clean W(110), surface W atom (bonded to 10 W, and to O of the adsorbate; level with the adsorbate-free surface's top heavy atom; one of 3 alike) beside the adsorbed product of the step MoO2Cl2 → MoOCl2* + O*, surface coverage 0.88 nm⁻² by r2SCAN on r2SCAN+rVV10 geometries (remark: the product may have lower forms) => Bader charge on W in the ground state 0.32 e, q_Bader(W) with the core hole (hole charge included) -0.23 e, spread of the W 4f7/2 initial-state shifts across like atoms (highest minus lowest) 0.41 eV
W atom dissolved interstitially in amorphous NbN, seeded in the largest open-volume sites and relaxed, site-averaged by r2SCAN meta-GGA (remark: a learned potential made the glass) => Bader charge of W at its equilibrium site 1.07 e, V_Bader(W) at the energy minimum 13.9 Å³, magnetic moment of W at rest 0.0 μ_B, nearest-neighbor distance of W in the relaxed structure 2.05 angstrom
α-cristobalite SiO2(101) surface with 4.9 single silanol groups per nm², W atom (in Cl3HOW; bonded to O and 3 Cl, and to 2 O of the surface) of the adsorbed product of the step O-WCl4* + H2O → O-WCl3(OH)* + HCl (earlier: WCl5 binds at O-H and loses Cl as HCl), surface coverage 0.61 nm⁻² by r2SCAN on r2SCAN+rVV10 geometries (remark: the product may have lower forms) => Bader charge on W in the ground state 2.54 e, q_Bader(W) with the core hole (hole charge included) 2.35 e, W atomic spin moment (ground state) 0.81 μ_B, local spin moment of W in the presence of the core hole 0.69 μ_B, adsorbate Bader electron gain in the core-hole state (overstates charge transfer) 0.36
W atom dissolved interstitially in amorphous TaN, seeded in the largest open-volume sites and relaxed, site-averaged by r2SCAN meta-GGA (remark: a learned potential made the glass) => Bader charge of W at its equilibrium site 0.77 e, V_Bader(W) at the energy minimum 15.6 Å³, magnetic moment of W at rest 0.0 μ_B, nearest-neighbor distance of W in the relaxed structure 2.03 angstrom
one W atom on free-standing monolayer 1H-WS2 with one S vacancy in the upper face, where it lands from below by r2SCAN+rVV10 => atoms-in-molecules (AIM) charge on W 0.98 e, Hirshfeld atomic spin moment, W 0.00 μ_B, spin moment of the whole cell (N↑ − N↓) 0 μ_B, minimum W–S separation 2.28 angstrom, shortest W-W distance 2.35 angstrom
RhAl [Pm-3m, #221], W substituting for Al at the (110) antiphase boundary, shift vector 1/2[1-11], laterally offset from the ideal fault structure by r2SCAN meta-GGA => Bader charge on W at the site closest to the fault plane 0.88 e, dNN(W), site closest to fault plane 2.513 angstrom, QTAIM charge of W at a site remote from the fault 1.00 e, shortest bond length of W in the bulk-like region away from the fault 2.587 angstrom, defect relaxation volume away from the fault, in the bulk-like region 6.6 Å³
W atom dissolved interstitially in amorphous Cu50Ta50, seeded in the largest open-volume sites and relaxed, site-averaged by r2SCAN meta-GGA (remark: a learned potential made the glass) => q_Bader(W) at the lowest-barrier saddle point -0.47 e, atomic volume of W from Bader analysis, saddle point of the easiest hop 18.4 Å³, W magmom at the transition state of the easiest hop 0.0 μ_B, nearest-neighbour distance of W at the saddle point of the lowest-barrier hop 2.44 angstrom
W(001)/Hf0.5Zr0.5O2 (orthorhombic)/W(001) + 6.0 O/nm², W atom (bonded to 1 H at 1.86 Å, 2 O at 2.16 to 2.17 Å and 6 W at 2.66 to 3.41 Å; bonded to the added H; in the electrode's outer plane that the polarization points towards) at interstitial H (0.4 Å outside the electrode's outer plane that the polarization points towards) in a stack by r2SCAN meta-GGA (remark: one small model of the interface; the stack has a lower, rebuilt form) => Bader charge on W in the ground state 0.72 e